[r2SCAN + T-matrix and Boltzmann transport] 3C-silicon carbide, Ti interstitial (Ti_i), defect charge +4, concentration 1e20 cm⁻³, carrier-phonon scattering not included (remark: this method missed its lab check on dopants that give free carriers; the defect's scattering is probably a little low; may not be converged in the phonon mesh): relative decrease in lattice thermal conductivity κL at room temperature = 55 %, additional thermal resistivity at room temperature = 2.4 m K/kW
[PBEsol (partly with r2SCAN force constants) + T-matrix and Boltzmann transport] wurtzite aluminum nitride, N vacancy, +3 charge state, 1 × 10²⁰ defects per cm³, excluding scattering by free carriers, isotropic average (remark: the same calculation in r2SCAN missed its lab check on dopants that give free carriers; the defect's scattering is probably a little low; a lower structure may have been missed; this charge state may not be the stable one): relative decrease in lattice thermal conductivity κL at room temperature = 60 %, additional thermal resistivity at room temperature = 4.8 m K/kW
[PBEsol (partly with r2SCAN force constants) + T-matrix and Boltzmann transport] zinc-blende gallium antimonide, C replacing Sb (C_Sb), defect charge -1, concentration 1e20 cm⁻³, carrier-phonon scattering not included (remark: the same calculation in r2SCAN missed its lab check on dopants that give free carriers; the defect's scattering is probably a little low; the host's gap nearly or wholly closes in this functional): relative decrease in lattice thermal conductivity κL at room temperature = 39 %, additional thermal resistivity at room temperature = 22 m K/kW
[r2SCAN + T-matrix and Boltzmann transport] m-zirconium oxide, B replacing Zr (B_Zr), charge state -1, off-site B (interstitial–vacancy-like), free-carrier scattering neglected, defect concentration 1×10²⁰ cm⁻³, directionally averaged (remark: this method missed its lab check on dopants that give free carriers; the defect's scattering is probably a little low; the host's anharmonic force constants fit less well than usual): relative decrease in lattice thermal conductivity κL at room temperature = 22 %, additional thermal resistivity at room temperature = 27 m K/kW
[PBEsol (partly with r2SCAN force constants) + T-matrix and Boltzmann transport] wurtzite zinc(II) oxide [P63mc, No. 186], Be replacing Zn (Be_Zn), charge state 0, defect concentration 1×10²⁰ cm⁻³, orientational average (remark: the same calculation in r2SCAN missed its lab check): relative decrease in lattice thermal conductivity κL at room temperature = 19 %, additional thermal resistivity at room temperature = 5.0 m K/kW
[HSE06 (partly with r2SCAN force constants) + T-matrix and Boltzmann transport] alpha-Al2O3 [R-3c], N on O's site, charge -1, no free-carrier scattering, 1e20 defects/cm³, averaged over directions (remark: the same calculation in r2SCAN missed its lab check on dopants that give free carriers; the defect's scattering is probably a little low): relative decrease in lattice thermal conductivity κL at room temperature = 3.5 %, additional thermal resistivity at room temperature = 0.96 m K/kW
[PBEsol (partly with r2SCAN force constants) + T-matrix and Boltzmann transport] hexagonal indium(III) nitride, Sb replacing In (Sb_In), +2 charge state, 1 × 10²⁰ defects per cm³, excluding scattering by free carriers, isotropic average (remark: the same calculation in r2SCAN missed its lab check on dopants that give free carriers; the defect's scattering is probably a little low; the host's gap nearly or wholly closes in this functional): relative decrease in lattice thermal conductivity κL at room temperature = 31 %, additional thermal resistivity at room temperature = 4.1 m K/kW
[r2SCAN + T-matrix and Boltzmann transport] MgO (magnesia) [Fm-3m, No. 225], Cu replacing Mg (Cu_Mg), defect charge -1, concentration 1e20 cm⁻³, carrier-phonon scattering not included (remark: this method missed its lab check on dopants that give free carriers; the defect's scattering is probably a little low): relative decrease in lattice thermal conductivity κL at room temperature = 19 %, additional thermal resistivity at room temperature = 4.5 m K/kW
[HSE06 (partly with r2SCAN force constants) + T-matrix and Boltzmann transport] rutile stannic oxide [P42/mnm, No. 136], Mg replacing Sn (Mg_Sn), -2 charge state, 1 × 10²⁰ defects per cm³, excluding scattering by free carriers, isotropic average (remark: the same calculation in r2SCAN missed its lab check on dopants that give free carriers; the defect's scattering is probably a little low): relative decrease in lattice thermal conductivity κL at room temperature = 20 %, additional thermal resistivity at room temperature = 5.3 m K/kW
[HSE06 (partly with r2SCAN force constants) + T-matrix and Boltzmann transport] C (carbon) [Fd-3m, No. 227], Si interstitial (Si_i), net charge -1, 1 unpaired e⁻, 1E20 defects/cc, free-carrier scattering omitted (remark: the same calculation in r2SCAN missed its lab check on dopants that give free carriers; leaves out scattering by the defect's spin or reorientation; from a small supercell, whose images affect the defect strongly): relative decrease in lattice thermal conductivity κL at room temperature = 77 %, additional thermal resistivity at room temperature = 1.3 m K/kW
[PBEsol (partly with r2SCAN force constants) + T-matrix and Boltzmann transport] α-gallium(III) nitride, Li replacing Ga (Li_Ga), -2 charge state, 1 × 10²⁰ defects per cm³, excluding scattering by free carriers, isotropic average (remark: the same calculation in r2SCAN missed its lab check on dopants that give free carriers; the defect's scattering is probably a little low): relative decrease in lattice thermal conductivity κL at room temperature = 44 %, additional thermal resistivity at room temperature = 3.5 m K/kW
[HSE06 (partly with r2SCAN force constants) + T-matrix and Boltzmann transport] rutile GeO2 [P42/mnm], N on O's site, charge -1, no free-carrier scattering, 1e20 defects/cm³, averaged over directions (remark: the same calculation in r2SCAN missed its lab check on dopants that give free carriers; the defect's scattering is probably a little low): relative decrease in lattice thermal conductivity κL at room temperature = 4.1 %, additional thermal resistivity at room temperature = 0.80 m K/kW
[PBEsol (partly with r2SCAN force constants) + T-matrix and Boltzmann transport] BN [F-43m], Ga on B's site, neutral, 1e20 defects/cm³ (remark: the same calculation in r2SCAN missed its lab check): relative decrease in lattice thermal conductivity κL at room temperature = 58 %, additional thermal resistivity at room temperature = 1.6 m K/kW
[r2SCAN + T-matrix and Boltzmann transport] β-silicon nitride, Sn replacing Si (Sn_Si), charge state 0, defect concentration 1×10²⁰ cm⁻³, orientational average (remark: this method missed its lab check; may not be converged in the phonon mesh; this method makes the pure crystal's conductivity far too high; a defect's relative effect may be much too large): relative decrease in lattice thermal conductivity κL at room temperature = 66 %
[PBEsol (partly with r2SCAN force constants) + T-matrix and Boltzmann transport] zinc-blende aluminium phosphide [F-43m, No. 216], N replacing P (N_P), neutral, defect concentration 1 × 10²⁰ cm⁻³ (remark: the same calculation in r2SCAN missed its lab check): relative decrease in lattice thermal conductivity κL at room temperature = 26 %, additional thermal resistivity at room temperature = 4.3 m K/kW
[PBEsol (partly with r2SCAN force constants) + T-matrix and Boltzmann transport] zinc-blende gallium(III) arsenide [F-43m, No. 216], Gd replacing Ga (Gd_Ga), neutral, defect concentration 1 × 10²⁰ cm⁻³ (remark: the same calculation in r2SCAN missed its lab check; from a small supercell, whose images affect the defect strongly): relative decrease in lattice thermal conductivity κL at room temperature = 55 %, additional thermal resistivity at room temperature = 34 m K/kW
[r2SCAN + T-matrix and Boltzmann transport] bixbyite indium sesquioxide, In vacancy, In position of site symmetry S6, defect charge -3, defect density 1E20/cm³, electron-phonon scattering not included (remark: this method missed its lab check on dopants that give free carriers; the defect's scattering is probably a little low; a lower structure may have been missed; this charge state may not be the stable one): relative decrease in lattice thermal conductivity κL at room temperature = 31 %, additional thermal resistivity at room temperature = 34 m K/kW
[r2SCAN + T-matrix and Boltzmann transport] β-gallia, F replacing O (F_O), orientation-averaged, 1×10²⁰ cm⁻³ defects in the +1 charge state, three-coordinate oxygen site bonded to two octahedral gallium atoms, without scattering by free carriers (remark: this method missed its lab check on dopants that give free carriers; the defect's scattering is probably a little low; probably a little high, from the phonon mesh): relative decrease in lattice thermal conductivity κL at room temperature = 5.8 %, additional thermal resistivity at room temperature = 3.3 m K/kW
[HSE06 (partly with r2SCAN force constants) + T-matrix and Boltzmann transport] ZB indium(III) arsenide, Mg replacing In (Mg_In), defect charge -1, concentration 1e20 cm⁻³, carrier-phonon scattering not included (remark: the same calculation in r2SCAN missed its lab check on dopants that give free carriers; the defect's scattering is probably a little low; the change in the bonds probably reaches beyond the atoms calculated): relative decrease in lattice thermal conductivity κL at room temperature = 28 %, additional thermal resistivity at room temperature = 14 m K/kW
[HSE06 (partly with r2SCAN force constants) + T-matrix and Boltzmann transport] diamond cubic silicon, substitutional Te (Te_Si), defect charge +2, concentration 1e20 cm⁻³, carrier-phonon scattering not included (remark: the same calculation in r2SCAN missed its lab check on dopants that give free carriers): relative decrease in lattice thermal conductivity κL at room temperature = 58 %, additional thermal resistivity at room temperature = 8.0 m K/kW
[HSE06 (partly with r2SCAN force constants) + T-matrix and Boltzmann transport] diamond-cubic germanium, substitutional W (W_Ge), neutral charge state, spin moment 2 μB, defect density 1×10²⁰ cm⁻³ (remark: the same calculation in r2SCAN missed its lab check; leaves out scattering by the defect's spin or reorientation; from a small supercell, whose images affect the defect strongly): relative decrease in lattice thermal conductivity κL at room temperature = 42 %, additional thermal resistivity at room temperature = 11 m K/kW
[r2SCAN + T-matrix and Boltzmann transport] zinc-blende GeSi [F-43m], Mg on Si's site, ordered model, charge -2, no free-carrier scattering, 1e20 defects/cm³ (remark: this method missed its lab check on dopants that give free carriers; the change in the bonds probably reaches beyond the atoms calculated; the real, disordered material conducts heat much less well): relative decrease in lattice thermal conductivity κL at room temperature = 61 %, additional thermal resistivity at room temperature = 12 m K/kW
[HSE06 (partly with r2SCAN force constants) + T-matrix and Boltzmann transport] ZnInGaO4 [R3m], vacancy on O's site, ordered model, (3 Ga + 1 Zn)-coordinated O site, neutral, 1e20 defects/cm³, averaged over directions (remark: the same calculation in r2SCAN missed its lab check; the real, disordered material conducts heat much less well; probably a little high, from the phonon mesh; a lower structure may have been missed; this charge state may not be the stable one): relative decrease in lattice thermal conductivity κL at room temperature = 15 %, additional thermal resistivity at room temperature = 6.9 m K/kW
[HSE06 (partly with r2SCAN force constants) + T-matrix and Boltzmann transport] bromellite (beryllia), Ga replacing Be (Ga_Be), +1 charge state, 1 × 10²⁰ defects per cm³, excluding scattering by free carriers, isotropic average (remark: the same calculation in r2SCAN missed its lab check on dopants that give free carriers; the defect's scattering is probably a little low): relative decrease in lattice thermal conductivity κL at room temperature = 52 %, additional thermal resistivity at room temperature = 2.8 m K/kW
[PBEsol (partly with r2SCAN force constants) + T-matrix and Boltzmann transport] zinc-blende aluminum arsenide, C replacing As (C_As), defect charge -1, concentration 1e20 cm⁻³, carrier-phonon scattering not included (remark: the same calculation in r2SCAN missed its lab check on dopants that give free carriers; the defect's scattering is probably a little low): relative decrease in lattice thermal conductivity κL at room temperature = 45 %, additional thermal resistivity at room temperature = 12 m K/kW
[HSE06 (partly with r2SCAN force constants) + T-matrix and Boltzmann transport] baddeleyite-type hafnium dioxide, F replacing O (F_O), 3-fold O site, q = +1, 1e20 cm⁻³ defects, no phonon-carrier scattering, isotropic average (remark: the same calculation in r2SCAN missed its lab check on dopants that give free carriers; the defect's scattering is probably a little low; the host's anharmonic force constants fit less well than usual): relative decrease in lattice thermal conductivity κL at room temperature = 4.0 %, additional thermal resistivity at room temperature = 3.2 m K/kW